(101) face of alpha-cristobalite SiO2 carrying 4.9 hydroxyls per square nanometre as single silanols, surface O atom (bonded to Si, and to Zr of the adsorbate; 0.4 Å below the adsorbate-free surface's top heavy atom) beside the adsorbed product of the step Zr-O-H* + HfCl4 → Zr-O-HfCl3* + HCl (earlier: ZrCl4 binds at O-H and loses Cl as HCl, then H2O replaces the grafted group's Cl with OH, releasing HCl (three times)), 0.61 nm⁻² coverage
functional: r²SCAN+rVV10
remark: the product may have lower forms
bond length O-Si: 1.62 Å
bond length O-Zr (to the adsorbate): 1.94 Å